First-principles data

CoThSi3 (I4mm), (110) surface, no spin by DFT-r2SCAN => work function Φ 3.98 eV
Ga3Co4Ge (P4/mmm), (103) surface by DFT-r2SCAN => work function Φ 4.51 eV
Pd4Ca3As4 (Immm), (013) surface by DFT-r2SCAN => work function Φ 3.47 eV
AlZn2Hf (P4/mmm), (211) surface by DFT-PBEsol => work function Φ 4.02 eV
Pt5Be3 (P4/mmm), (104) surface by DFT-r2SCAN => work function Φ 5.40 eV
CuPdCa (Pnma), (112) surface by DFT-r2SCAN => work function Φ 3.34 eV
Ga2CoCr (Fm-3m), (210) surface by DFT-r2SCAN => work function Φ 4.41 eV
Mg2Sc2Y (Cmcm), (100) surface by DFT-r2SCAN => work function Φ 3.17 eV
Co5Fe2 (C2/m), (20-3) surface by DFT-r2SCAN => work function Φ 4.85 eV
Co2TiGa (Fm-3m), (210) surface by DFT-r2SCAN => work function Φ 4.12 eV
TcTa (Pm-3m), (211) surface by DFT-r2SCAN => work function Φ 3.90 eV
ThPd2Si2 (I4/mmm), (102) surface by DFT-r2SCAN => work function Φ 3.70 eV
FeB-type PtY, (210) surface by DFT-r2SCAN => work function Φ 3.39 eV
Rh2GaGe2 (P-3m1), (11-20) surface by DFT-r2SCAN => work function Φ 4.82 eV
Ga2Mn (P4/mmm), (110) surface by DFT-r2SCAN => work function Φ 3.86 eV
Sc5C (C2/m), (101) surface by DFT-r2SCAN => work function Φ 3.01 eV
CoPr3C4 (C2/m), (311) surface, no spin by DFT-r2SCAN => work function Φ 2.54 eV
Zn2PdBa3 (C2/m), (201) surface by DFT-r2SCAN => work function Φ 2.50 eV
Co2CaSi3 (I4/mmm), (101) surface, no spin by DFT-r2SCAN => work function Φ 3.53 eV
RuMo2Nb3 (P4/mmm), (213) surface by DFT-r2SCAN => work function Φ 3.88 eV
ZrNb3C4 (R-3m), (01-18) surface by DFT-PBEsol => work function Φ 3.63 eV
Nb3Te2 (I4/mmm), (001) surface by DFT-r2SCAN => work function Φ 3.87 eV
Mg6LaGe2 (P4/mmm), (113) surface by DFT-r2SCAN => work function Φ 3.62 eV
In2Zr5C3 (R-3m), (01-12) surface by DFT-r2SCAN => work function Φ 3.61 eV